First-principles data

Within HSE12s, Bi-I (uniaxially strained by +3% along [1-100], zero transverse strain) is found to have a lowest optical phonon frequency at Γ (imaginary shown as negative) of 86.40 cm⁻¹. Sr2SeTe (P4/mmm) was studied in r2SCAN meta-GGA (remark: without LO-TO splitting), where its highest Γ-point phonon frequency equals 152 cm⁻¹. La2AuCu (Pm) was studied in GGA-PBEsol, where its Poisson's ratio (Voigt–Reuss–Hill average) equals 0.407, its polycrystalline P-wave velocity equals 2.969 km s⁻¹, its transverse acoustic velocity vT in polycrystalline form equals 1.175 km s⁻¹ and its elastic Debye temperature θD equals 134.9 K. Within PET-OMAD-S (machine-learned potential), BiCdInBr5Cl (P1, No. 1) is found to have an atomic volume of 34 Å³ per atom. Within HSE06 hybrid DFT, BaAu2P4 (Fddd) (+1% biaxial strain in the (010) plane) is found to have a lowest optical phonon frequency at Γ (imaginary shown as negative) of 15.65 cm⁻¹. Mg3HgTe4 (P-43m) was studied in GGA-PBEsol, where its lowest optical phonon frequency at Γ (imaginary shown as negative) equals 30.74 cm⁻¹ and its average lattice thermal conductivity of the isotopically pure crystal at 300 K equals 2.283 W m-1 K-1. When unstrained HgS (P3121) is measured, the band gap is 2.0 eV (red form). Within PBEsol+D3(BJ), cinnabar (HgS) (P3_221, No. 154) (uniaxial [0001] strain of +0.75%) is found to have a computed band gap of 1.3 eV. PdFrSe2 (Cmcm, No. 63) was studied in r2SCAN meta-GGA (remark: without LO-TO splitting), where its highest Γ-point phonon frequency equals 265 cm⁻¹. Ti2C (Pbcn, No. 60) was studied in r2SCAN meta-GGA, where its atomic volume equals 13 Å³ per atom. ordered Cd0.2Hg0.4Zn0.4Te (R3m, No. 160) was studied in r2SCAN meta-GGA, where its lowest optical phonon frequency at Γ (imaginary shown as negative) equals 17.95 cm⁻¹. ZrGeO4 (Cmmm, No. 65) (+0.8% equibiaxial strain in (010)) was studied in DFT-LDA, where its computed minimum direct band gap equals 1.122 eV. Within r2SCAN meta-GGA, Li4Br2IClF4 (Amm2, No. 38) (remark: doubtful: two programs disagree under PBEsol) is found to have a computed band gap of 1.2 eV. ordered Ta0.5Nb0.5Ni (P4/mmm, No. 123) was studied in GGA-PBEsol, where its elastic stiffness coefficient c13 equals 177.7 GPa, its elastic stiffness coefficient c33 equals 307.5 GPa, its elastic stiffness coefficient c44 equals 113.4 GPa, its Poisson's ratio (Voigt–Reuss–Hill average) equals 0.386, its polycrystalline P-wave velocity equals 4.958 km s⁻¹ and its transverse acoustic velocity vT in polycrystalline form equals 2.136 km s⁻¹. Within DFT-LDA, AgScSe2 (R-3m) is found to have an atomic volume of 20 Å³ per atom. Within MACE-MPA-0 (machine-learned potential), CaMg2Cu2 (I4/mmm) is found to have a lowest optical phonon frequency at Γ (imaginary shown as negative) of 107.7 cm⁻¹. Within PET-MAD-S 1.6 (machine-learned potential), Ga5N4As (Imm2) is found to have a lowest optical phonon frequency at Γ (imaginary shown as negative) of 97.51 cm⁻¹. Sc2Se3 (P-3m1) was studied in r²SCAN+D3(BJ), where its formation energy from the elements equals -1.9 eV per atom. ordered Sc0.5Al0.5N (R-3m, No. 166) (8 GPa) was studied in GGA-PBEsol, where its static k value equals 28. Within HSE12s, ordered Si2.5Ge1.5C (R3m, No. 160) is found to have a density of electronic states g(E) within roughly 0.2 eV on either side of the Fermi level of 0.077 states/eV per atom. Within r2SCAN meta-GGA, GaPtHfLi (F-43m, No. 216) is found to have a direction-averaged hole mass mh (harmonic mean) of 0.565 m₀. ordered Mg0.25Cd0.75Se0.25Te0.5S0.25 (Pm, No. 6) was studied in GGA-PBEsol, where its atomic volume equals 30 Å³ per atom. Ge4Sn2S4TeSe (Cm, No. 8) (-1% equibiaxial strain in (001)) was studied in GGA-PBEsol, where its cell length a equals 20.88 Å, its cell parameter along the b axis equals 3.904 Å, its cell length c equals 6.852 Å, its density ρ equals 5.427 g/cm3, its mean nearest-neighbour distance equals 2.666 Å and its minimum first-shell coordination distance d_min of Ge equals 2.585 Å. Within HSE03, PtPd5V2 (I4/mmm, No. 139) (remark: not the ground state) is found to have a lowest optical phonon frequency at Γ (imaginary shown as negative) of 54.32 cm⁻¹. MoV2Si (P4_2/mmc, No. 131) was studied in LDA (VWN), where its computed band gap equals 0.0 eV. Within SCAN, MgYZn2Ga (I-4m2) is found to have a density of electronic states g(E) within roughly 0.2 eV on either side of the Fermi level of 0.403 states/eV per atom. PtCu (Pmmn) (on the lattice of PtPd) was studied in r2SCAN meta-GGA, where its mean nearest-neighbour distance equals 2.710 Å and its avg. NN distance at the Cu site (12 neighbors) equals 2.764 Å. Within B1WC, Mg2BaSb2 (I4/mmm, No. 139) is found to have a computed band gap of 1.1 eV. AgIrY2C (P4/mmm, No. 123) was studied in HSE06 hybrid DFT, where its elastic stiffness coefficient c33 equals 451.5 GPa, its elastic stiffness coefficient c44 equals 43.14 GPa, its Poisson's ratio (Voigt–Reuss–Hill average) equals 0.273, its polycrystalline P-wave velocity equals 4.991 km s⁻¹, its transverse acoustic velocity vT in polycrystalline form equals 2.788 km s⁻¹ and its elastic Debye temperature θD equals 344.4 K. Cd3S2Se (Immm, No. 71) was studied in vdW-DF3-opt2, where its atomic volume equals 21 Å³ per atom. ZnLiKTe2 (I-4m2, No. 119) was studied in GGA-PBEsol, where its atomic volume equals 28 Å³ per atom. Within PBEsol+SOC, delta-AuSn (P63/mmc) (-2.4% biaxial strain in the (0001) plane) is found to have a density of electronic states g(E) within roughly 0.2 eV on either side of the Fermi level of 0.354 states/eV per atom and an avg. Fermi velocity vF of 10.88 10⁵ m/s. Within r2SCAN meta-GGA, In2PAs (P3m1) (+2.4% biaxial strain in the (0001) plane) is found to have an atomic volume of 28 Å³ per atom.